| crystal | symmetry | theory | shear modulus [GPa] | Young's modulus [GPa] |
|---|---|---|---|---|
| rhombohedral Ni<sub>2</sub>IrSn<sub>4</sub> | R-3m, rhombohedral | DFT (r2SCAN) | 53 | 139 |
| In6TeO12 | R-3 | DFT (r2SCAN) | 66 | 175 |
| AlB2-type BaGa<sub>2</sub> | P6/mmm, hexagonal | DFT (r2SCAN) | 29 | 69 |
| Cd5P2I4 | Pm | r2SCAN+rVV10 | 9 | 24 |
| orthorhombic CsGa<sub>5</sub>Sb<sub>6</sub> | Pnn2, orthorhombic | r2SCAN+rVV10 | 21 | 54 |
| tetragonal Mn<sub>2</sub>Al | I4/mmm, tetragonal | DFT (r2SCAN) | 76 | 176 |
| trigonal LuYO<sub>2</sub>S | P3m1, trigonal | DFT (r2SCAN) | 73 | 185 |
| Ba3Zn7O10 | Pmmm | DFT (r2SCAN) | 47 | 126 |
| hexagonal LiPd<sub>2</sub>Ag<sub>2</sub> | P6<sub>3</sub>/mmc, hexagonal | DFT (PBEsol) | 44 | 118 |
| rhombohedral MgNi(BO<sub>3</sub>)<sub>2</sub> | R-3, rhombohedral | r2SCAN+U | 102 | 252 |
| orthorhombic Cu<sub>3</sub>TeSe<sub>2</sub> | Imm2, orthorhombic | DFT (PBEsol) | 18 | 50 |
| hexagonal RaThHg<sub>2</sub>Tl<sub>2</sub> | P-6m2, hexagonal | DFT (PBEsol) | 22 | 57 |
| orthorhombic BaPb<sub>14</sub>Ti<sub>16</sub>SnO<sub>48</sub> | Pmm2, orthorhombic | DFT (r2SCAN) | 44 | 109 |
| tetragonal Zn<sub>3</sub>GeAs<sub>2</sub>Se<sub>2</sub> | P-4m2, tetragonal | r2SCAN+rVV10 | 36 | 92 |
| TiSe5 | P21/m | r2SCAN+D4 | 13 | 32 |
| tetragonal Fe<sub>5</sub>SiB<sub>2</sub> | I4/mcm, tetragonal | DFT (r2SCAN) | 127 | 316 |
| monoclinic InGaSe<sub>3</sub> | Cm, monoclinic | r2SCAN+rVV10 | 18 | 45 |
| orthorhombic Ba<sub>2</sub>InUS<sub>6</sub> | Pmn2<sub>1</sub>, orthorhombic | DFT (r2SCAN) | 24 | 61 |
| Cs3VTe4 | Pnma | r2SCAN+rVV10 | 5 | 14 |
| Ba2Zn5O7 | Cmc21 | DFT (r2SCAN) | 38 | 103 |
| Mn2TiO6 | P1 | DFT (r2SCAN) | 79 | 206 |
| NbSe2 | R-3m | r2SCAN+D4 | 20 | 51 |
| orthorhombic SrMg<sub>5</sub>Pd | Cmcm, orthorhombic | DFT (r2SCAN) | 22 | 56 |
| monoclinic NaPO<sub>3</sub> | P2<sub>1</sub>/c, monoclinic | DFT (r2SCAN) | 17 | 43 |
| tetragonal CdAu<sub>2</sub>SnS<sub>4</sub> | P-42c, tetragonal | DFT (r2SCAN) | 9 | 24 |
| orthorhombic Rb<sub>3</sub>Cu<sub>5</sub>Se<sub>5</sub> | C222<sub>1</sub>, orthorhombic | r2SCAN+rVV10 | 13 | 34 |
| monoclinic TlCuO | P2<sub>1</sub>/c, monoclinic | r2SCAN+U | 7 | 20 |
| ZnB2Se4 | I-42m, No. 121 | r2SCAN+rVV10 | 40 | 101 |
| cubic Sc<sub>4</sub>Rh<sub>7</sub>As<sub>6</sub> | Im-3m, cubic | DFT (r2SCAN) | 67 | 178 |
| Tl3ZrSnSe4I | P21 | r2SCAN+rVV10 | 9 | 24 |
| In2GaS4 | Fd-3m | DFT (r2SCAN) | 21 | 57 |
| monoclinic Li<sub>3</sub>TaO<sub>4</sub> | P2/c, monoclinic | DFT (r2SCAN) | 64 | 158 |